the polar orthorhombic Pca21 phase of ZrO2 codoped with nitrogen on 1.56% and chlorine on 1.56% of the anion sites (no applied stress or strain, modeled with a Zr32O62NCl cell) was studied in r²SCAN+rVV10, where its effective coordination number around Cl equals 3.1 and its mean bond length around Cl equals 2.476 angstrom.